| crystal | symmetry | case | theory | remark | result |
|---|---|---|---|---|---|
| orthorhombic Mn₂HgS₃ | Imm2 | - | PET-OMat-S (machine-learned potential) | - | enthalpy of formation -0.4 eV atom⁻¹ |
| AlAs | - | (110) film, about 8 Å thick | rVV10 | - | conduction band minimum below the vacuum level 4.3 eV |
| monoclinic In₅GaPSb₄As | Cm | - | WC | - | formation energy referenced to the Cm phases of In₅GaPSb₅ and In₅GaPAs₅ 4.923 meV atom⁻¹ |
| tetragonal cupric oxide (CuO) | P4₂/mmc | (101) slab, 5.1 Å film | PBE+D3 | doubtful: it includes the strain energy of another functional's geometry | surface energy γ 0.8 J/m^2 |
| SrSi | - | (100) film, about 9 Å thick, with Sc for the outermost Sr | GGA-PBE | - | near-Fermi-level density of states (DOS, window half-width ≈ 0.2 eV) 1.098 states/eV per atom |
| MnNiP | P-62m | As substituting for P (next to 6 Mn and 3 Ni), 1 in 9 | GGA-PBE | - | lattice constant a 5.892 Å; lattice parameter c 3.469 Å; average distance from the dopant site to its 9 nearest neighbors 2.469 Å; relative change in volume per atom 1.474 % |
| trigonal YScAlN₃ | P3m1 | - | GGA-PBE | - | CBM effective mass 0.29 m_e |
| orthorhombic ordered GaP₀.₅Sb₀.₅ (100) | Pmn2₁ | 8.3 Å film | GGA-PBEsol | - | conduction band minimum below the vacuum level 3.9 eV |